First-principles data

Within r²SCAN+D3(BJ), the point defect As_{S} (site 1 of 6) in ordered HfS1.5Se0.5 (#156) (doped with 4.17% arsenic) is found to have a lattice constant a of 3.665 Å, a lattice constant c of 23.76 Å, a mean distance from the doped site to its 3 nearest neighbours of 2.667 Å and a change in volume per atom of -0.104 %.
Within r²SCAN+D3(BJ)-ATM, a neutral Cd vacancy (site 2 of 8) in Cd2SSe (R3m) (48-atom cell, from the pure elements) (remark: doubtful: it includes the strain energy of another functional's geometry) is found to have a formation energy of 4.37 eV.
The point defect Ga_{Ge} (site 2 of 2) in ordered Sn0.25Ge0.125Si0.625 (#156) (1 of 6 replaced) was studied in HSE (remark: doubtful: it includes the strain energy of another functional's geometry), where its substitution energy equals 0.28 eV.
The neutral point defect Mg_{i} in Mg4CuGa (#15) (vs. pure elements, 24 atoms/cell) was studied in GAM (remark: doubtful: it includes the strain energy of another functional's geometry), where its formation energy equals 0.39 eV.